DFT results

formula	space group	case	functional	remark	result
β-carborundum	-	Cᵢ, total magnetic moment 1 μB for q = +1 and 2 μB for q = 0	DD-r²SCAN	the spin is unsure	ΔQ (+1/0) 0.98 amu^½ Å; maximum atomic displacement between charge states +1 and 0 0.07 angstrom
otherwise H-terminated Si(110)	-	band of the antisymmetric Si-Cl stretch of Cl bonded to Si (2 modes per cell) at the reacting site after the step SiCl4(g) → SiCl3* + Cl* (at two bonded surface atoms (bare Si and bare Si)), cell area 1.3 nm²	PBEsol	not checked against measurements; the product may have lower forms	absolute IR intensity A per cell (E-field perpendicular to the surface) 0.0 km/mol
amorphous In-Ga-Zn oxide (In:Ga:Zn = 1:3:2)	-	Ga atom (bonded to 5 O; 2.79 Å from the defect) at interstitial H (charge -1; as a hydroxyl; nearest metals Ga at 2.4 Å, Ga at 2.7 Å, Ga at 2.7 Å, In at 2.7 Å and In at 2.8 Å)	r2SCAN	not checked against measurements; a learned potential made the glass; metals trap two of the electrons, and in HSE06 such forms are almost never as stable as charge +1; without the cell's charged background, about 0.2 eV higher per unit of positive charge; with the core hole its sign may differ	Ga 1s binding energy shift in the initial-state approximation, relative to the Ga mean in the pristine film 0.14 eV; ΔE_B(Ga 1s, initial state) with respect to the same site in the defect-free cell 0.07 eV
wurtzite aluminium nitride	P6₃mc	nearest-neighbor Li_Al–Hf_Al pair, global-minimum configuration found for each charge state	DD-r²SCAN	not checked against measurements	lowest diagonal component of the elastic dipole tensor in its principal axes, for charge state +1 and a Fermi level at the valence band edge (positive if it swells the crystal) 13.2 eV; intermediate principal value of the force dipole tensor (elastic dipole, positive for dilation of the crystal) in the +1 charge state, E_F at the valence band top 15.6 eV; elastic dipole tensor, max. principal value (q = +1, E_F at VBM, > 0 for expansion) 17.2 eV
pristine Hf-O bond near the interface of amorphous HfO₂ on one-layer WS₂	-	2.2 Å into the amorphous HfO2 from interface 1, total charge 0, reaction: Hf-O + HF → Hf-F + H-O	HSE06+D3(BJ)	one path at one site in one model; the start was held apart, and is no minimum; a doubtful saddle; no saddle lies above both ends; not checked against measurements	forward energy barrier 0.00 eV
GaN(0001) with three OH and one H₂O per four outermost Ga atoms, one on each	-	C atom (in C2H6In; bonded to 3 H and In; one of 2 alike) of the adsorbed product of the step O-H* + InMe3 → O-InMe2* + CH4, areal coverage of 0.95 per square nanometer	r²SCAN+rVV10	the slab has an unscreened polarization field; the surface is metastable, as it has a lower form; the product may have lower forms	r(C-H) 1.09 angstrom; r(C-In) 2.16 angstrom; height above the topmost non-hydrogen atom of the adsorbate-free surface 2.7 angstrom
GaAlAs₂:Si (P-4m2, 12.5% of Al sites, [Si] = 1.4×10²¹ cm⁻³)	-	chemically ordered alloy, periodic neutral impurities, r2SCAN lattice of the undoped host, spin-orbit coupling neglected	TASK on r²SCAN geometries	the same calculation in HSE06 missed its lab check	c-axis electron conductivity mass of the pristine host under equivalent rigid-band n-type doping 0.422 m_e; optical effective mass for E ⊥ c (pure host, rigid bands, equal electron count) 0.364 m_e
fluorinated rutile SnO2(110), with 9.3 F per nm²	-	reaction Sn* + 4 F* + Hacnac(g) → Sn vacancy + SnF3(acnac)(g) + HF(g) (acnac = 4-iminopent-2-en-2-olate) at a top Sn atom (originally bonded to 5 O and 1 F), 1.29 nm² cell	RPBE//r²SCAN+rVV10	r2SCAN+rVV10 missed its lab check on which materials etch; sensitive to the slab's thickness	overall reaction energy per removed atom 2.37 eV
a-TiSi₂O₆	-	one H2O molecule, energetically preferred site in one glass model, centered 2.09 Å from the nearest atom of the unperturbed network, closest approach H–O at 1.61 Å	r²SCAN on r²SCAN+rVV10 geometries	not checked against measurements; a learned potential made the glass; bonds of the glass change	E(host + dissolved gas) − E(host) − E(free gas) -1.41 eV
amorphous InGaZnO_x (In/Ga/Zn molar ratio 1/3/6)	-	O atom (of a hydroxyl; neighbours Zn at 1.97 Å (which has 4 O), Zn at 2.07 Å (4 O), In at 2.34 Å (6 O); H at 0.993 Å; 0.99 Å from the defect) at interstitial H (charge +1; as a hydroxyl; nearest metals Zn at 2.3 Å, Zn at 2.4 Å, Zn at 2.5 Å, Zn at 2.6 Å and In at 2.8 Å)	r²SCAN with a full core hole	such values missed their lab check; a learned potential made the glass; includes a lasting rearrangement of the glass	O K-edge absorption onset shift relative to the same atom without the defect 1.66 eV; E_centroid(with defect) − E_centroid(without defect) for the same atom's O K-edge absorption 1.38 eV
nitrogen incorporated in place of oxygen in an amorphous In-Zn-O network (In-to-Zn ratio of 1 to 2)	-	E_F = E_CBM, chemical potentials from ½N₂ and ½O₂, O site with Zn–O bonds of 2.00 and 2.09 Å and In–O bonds of 2.08 and 2.09 Å before substitution	r2SCAN	a learned potential made the glass; not checked against measurements, and a related check on crystals missed; one site in one model; may include the glass's own relaxation; a lower form of another sort isn't counted	formation energy of the defect in the -1 charge state 4.30 eV
elementary step Pt(C₂H₅)F₅* + * → PtF₅* + C₂H₅* on Pt(111)	-	-	optB88-vdW//rev-vdW-DF2	this method puts whole depositions too far uphill	reaction energy E_rxn, non-interacting separate adsorbates 0.19 eV
BH₂ on the (321) surface of molybdenum precovered with 10.8 fluorine atoms per nm²	-	surface cell area 1.11 nm²	rev-vdW-DF2	-	net charge of the adsorbed species by Bader analysis -0.63 e; work function change upon adsorption, ΔΦ 0.35 eV; largest harmonic frequency of the adsorbed species 2505 cm-1
Ti substituting for Cu at the Σ5 (310)[001] symmetric tilt grain boundary in θ-CuAl2	-	solute coverage 1.1 atoms/nm²	PBEsol + Landauer transport	the same calculation in r2SCAN missed its lab check on pure metals' clean boundaries; may include another fault beside the boundary; a lower, rearranged form isn't counted; may not be converged	solute-induced increase in specific grain boundary resistance 0.268 fΩ m²; AR 0.715 fΩ m²; 1 − T̄ (T̄ = mean electron transmission probability) 40.6 %; Landauer conductance per unit area 0.5681 ×10¹⁵ S/m²
monoclinic hafnium(IV) oxide	P2₁/c	nearest-neighbor Sn_Hf–N_O pair, charge +2, spin 1/2, on the O site with 3 Hf at a mean 2.08 Å, about C1 symmetry, nucleus: Hf with 7 O at 2.05 to 2.26 Å, 3.06 Å from the atom with the most spin	DD-PBE0 on HSE06 geometries	the isotropic part lacks core polarization	¹⁷⁷Hf Fermi contact hyperfine interaction 16.8 MHz; ¹⁷⁷Hf anisotropic hyperfine parameter b (A∥ = a + 2b) 1.55 MHz
Al3Ir	P63/mmc	free-standing 1.16 nm thick (0001) film, 9 atomic layers, both faces Al-terminated and cut 1.32 Å above the next Al/Ir layer	r2SCAN	magnetic here, unlike the bulk, perhaps spuriously	Fermi-level DOS per atom 0.201 states/(eV atom)
bare cubic TaN(100), distorted	-	S atom (bonded to H and C, and to Ta of the surface) of intact adsorbed BuSH, coverage 0.65 per nm²	r²SCAN+rVV10	the thin slab distorts; the surface is metastable, as it has a lower form	r(S-H) 1.35 angstrom; r(S-C) 1.83 angstrom; bond length between adsorbate S and surface Ta 2.63 angstrom; height above the topmost non-hydrogen atom of the adsorbate-free surface 2.0 angstrom
monoclinic zirconium(IV) oxide	-	Tc_Zr, charge +1, spin 1, about C1 symmetry, nucleus: O with 1 Tc at 2.09 Å and 3 Zr at 2.19 to 2.34 Å, 2.09 Å from the atom with the most spin	DD-PBE0 on HSE06 geometries	-	¹⁷O isotropic hyperfine coupling constant -2.32 MHz; ¹⁷O anisotropic HFCC A_aniso (A∥ = A_iso + 2A_aniso) 3.23 MHz; nuclear quadrupole coupling constant of ¹⁷O -3.83 MHz; atomic spin population (Voronoi partitioning) 0.052 electrons
a regular Si-Si bond with added 2 Cl near the interface of nitrided SiO2 on Si(001)	-	1.2 Å into the Si from interface 1	HSE06	one site in one model	total spin magnetic moment (q = +1) 1 μB; Hirshfeld spin on the main spin-bearing atom, Si, q = +1 0.29 μB
interstitial La in amorphous Na₂Si₂O₅	-	charge +1, Fermi level at the gap centre, ⟨lowest-energy site⟩ averaged over the simulation cells	PBEsol on r²SCAN geometries	not checked against measurements; a learned potential made the glass	incorporation energy with respect to bulk La -2.55 eV; solution energy relative to a free La atom -7.29 eV
HfF₄(100)	-	ligand transfer F* + AlCl(CH3)2 → CH3* + AlFCl(CH3), which hands CH3 to a top Hf atom (originally bonded to 6 F; already with 2 CH3 in place of as many F), 1.52 nm² surface cell	rev-vdW-DF2//r²SCAN+rVV10	r2SCAN+rVV10 missed its lab check on barriers; a lower path may exist; other bonds change too; the barrier may be largely the molecule's release from another site; the product has a lower form	E_a,overall (largest rise from any state to a later one, incl. desorption) 2.90 eV
clean Si-Co-Si trilayer-terminated CoSi₂(111)	-	C atom (bonded to 3 H and N; one of 6 alike) of intact adsorbed ZrCp(NMe2)3, areal coverage of 0.91 per square nanometer	r²SCAN on r²SCAN+rVV10 geometries	partly dissociated, with a bond stretched by over 18%	atoms-in-molecules (AIM) charge on C in the ground state 0.24 e; spread of initial-state C 1s binding-energy shifts over like sites (maximum minus minimum) 0.32 eV
In-Zn-O in the amorphous phase (In:Zn at. ratio 1:1)	-	O atom (bonded to 1 In and 3 Zn at 1.93 to 2.15 Å), quenched sample no. 6, free of defects	LAK on r²SCAN geometries	such values missed their lab check; a learned potential made the glass	electric quadrupole coupling constant C_Q of the O-17 nucleus 1.62 MHz
interstitial H near the interface of HfO2 on Ge(001)	-	0.5 Å into the Ge from interface 2, the lower (001) face of Ge against HfO2, bonded to 1 O at charge +1, bonded to 1 O at charge -1, Fermi level at the VBM of Ge, against H2 molecules	r2SCAN	one site in one model; the H stays a proton, with its electrons on the stack's own atoms; its depth differs with its charge; not checked against measurements	formation energy, charge state -1 -0.04 eV
Si/Ti-terminated C54-TiSi₂(131) with one Ti atom at 2.8 Å depth replaced by Pt	-	axis convention a < b < c	RPBE on rescaled rev-vdW-DF2 geometries	the same calculation in rev-vdW-DF2 missed its lab check on pure metals	E_f(Pt_Ti) with respect to solid Pt and Ti 1.03 eV; energy of segregation from the corresponding site 4.6 Å deep to this site (negative if favorable) 0.24 eV
Al₂O₃ on the cation-terminated In₀.₅Ga₀.₅As(001) surface	-	Al atom (bonded to 3 O at 1.70 to 1.80 Å and 1 In at 2.79 Å; 1.9 Å from the defect's centre; 2.6 Å into the amorphous Al2O3 from the interface) at an O vacancy (charge 0; 0.8 Å into the amorphous Al2O3 from the interface) in a stack	HSE06 ΔSCF	atoms' shifts narrowly missed their lab check; one small model of the interface; the alloy is an ordered stand-in; atoms move off their sites; the frozen core made Al's shifts 12% off in test molecules	Al 2p core-level shift relative to the same atom in the defect-free structure -0.65 eV
Pb-substituted Ruddlesden-Popper Sr₅Ti₄O₁₃ (2 Pb on Sr sites per 2 f.u.)	-	lowest-energy arrangement found, stress-free, space group P1̄, axes of the ideal Ruddlesden-Popper cell with a ≤ b, single domain at 0 K, clamped strain	LDA	the same calculation in r2SCAN+rVV10 missed its lab check; functionals disagree over twofold along one direction	Tr(ε_static)/3 163; static dielectric constant ε_0 in the a direction 242; static dielectric constant along b 157; ε_c(0) 91.0
InF₃(011̄2)	-	ligand transfer F* + SiCl2(CH3)2 → Cl* + SiFCl(CH3)2, which hands Cl to a top In atom (originally bonded to 6 F), 1.17 nm² surface cell	rev-vdW-DF2//r²SCAN+rVV10	not checked against measurements	lowest bound-state energy found, referenced to the separated reactants -1.25 eV; E(separated products) − E(most strongly bound state found) 0.48 eV
amorphous InGaZnO_x (In/Ga/Zn molar ratio 3/1/2)	-	O atom (bonded to 2 In and 2 Zn; 2.70 Å from the defect) at interstitial H (charge -1; as H on metal; nearest metals In at 1.8 Å, Zn at 2.0 Å, Ga at 2.7 Å, In at 2.8 Å and Zn at 2.9 Å)	r2SCAN	not checked against measurements; a learned potential made the glass; usually not the lowest form at this charge; includes a lasting rearrangement of the glass; without the cell's charged background, about 0.2 eV higher per unit of positive charge; with the core hole its sign may differ	O 1s binding energy shift in the initial-state approximation, relative to the O mean in the pristine film -0.38 eV; ΔE_B(O 1s, initial state) with respect to the same site in the defect-free cell -0.18 eV
amorphous In-Zn oxide (In:Zn = 1:3)	-	O atom (bonded to 4 Zn at 1.89 to 2.02 Å), defect-free, quenched sample 6	LAK on r²SCAN geometries	such values missed their lab check; a learned potential made the glass	electric quadrupole coupling constant C_Q of the O-17 nucleus -2.46 MHz
sublimation Zn4(C5H9O2)4(Et)4(s) → Zn4(C5H9O2)4(Et)4(g) (C5H9O2 has SMILES [O-]CC1CCCO1)	-	molecular crystal, space group I41/a, Z = 2 in the primitive cell	r²SCAN-D4//rev-vdW-DF2	the same calculation in rev-vdW-DF2 missed its lab check on differences between like compounds	electronic sublimation energy (no vibrational corrections) 166.9 kJ/mol; enthalpy of sublimation at 298 K 165.6 kJ/mol; DFT-D4 dispersion term in the electronic sublimation energy 119.8 kJ/mol
gas-phase reaction Pt(CH₃)₂(CO)₂ + HBr → Pt(CH₃)Br(CO)₂ + CH₄	-	-	transition-state theory with Eckart tunneling on ωB97M-V//ωB97X-D3(BJ)	this method missed its lab check on rates	log10 k at 100 °C (high-pressure limit, k in cm³ molecule⁻¹ s⁻¹) -23.4; log10 k at 200 °C (high-pressure limit, k in cm³ molecule⁻¹ s⁻¹) -21.3; log10 k at 300 °C (high-pressure limit, k in cm³ molecule⁻¹ s⁻¹) -19.9; log10 k at 400 °C (high-pressure limit, k in cm³ molecule⁻¹ s⁻¹) -18.9